formula & symmetry & system & method & result \\
\hline
monoclinic Pt3PdGeSi3 & Pm, #6 & ε_biax = -0.5% in the (010) plane & rev-vdW-DF2 & density of states N(E) averaged over approximately EF ± 0.2 eV 0.247 states/eV per atom; strain energy 0.472 meV per atom; mean biaxial stress (tension positive) -1.015 GPa \\
B1 cadmium telluride & - & ε_biax = -4.5% in the (001) plane & PBEsol & density of states N(E) averaged over approximately EF ± 0.2 eV 0.330 states/eV per atom; average electron speed at the Fermi level 7.107 10⁵ m/s; strain energy 46.72 meV per atom; mean biaxial stress (tension positive) -6.892 GPa \\
monoclinic Mn2OSe & C2, #5 & in the unit cell of Cu2OSe & LDA & density of states N(E) averaged over approximately EF ± 0.2 eV 1.065 states/eV per atom; average electron speed at the Fermi level 1.969 10⁵ m/s; spin polarisation of the electronic states near the Fermi level -9.81 %; largest single-site spin moment (m_max) 2.150 μ_B \\
trigonal PtCu2Al6 & P-3m1, #164 & - & PBEsol & density of states N(E) averaged over approximately EF ± 0.2 eV 0.301 states/eV per atom \\
SnZrS2 & R-3m & - & LDA & density of states N(E) averaged over approximately EF ± 0.2 eV 0.548 states/eV per atom; average electron speed at the Fermi level 5.654 10⁵ m/s \\
tetragonal Mg2AgSn2 & I41/amd, #141 & ε_biax = +2.25% in the (100) plane & PBE & density of states N(E) averaged over approximately EF ± 0.2 eV 0.422 states/eV per atom \\
CuSb2GaTe5 & P3m1 & +3.6% biaxial strain in the (0001) plane & optB88-vdW & density of states N(E) averaged over approximately EF ± 0.2 eV 0.343 states/eV per atom \\
orthorhombic MnFeIrNi5 & Pmm2, #25 & - & PBE & density of states N(E) averaged over approximately EF ± 0.2 eV 1.055 states/eV per atom; spin polarisation of the electronic states near the Fermi level 6.38 %; largest single-site spin moment (m_max) 2.968 μ_B \\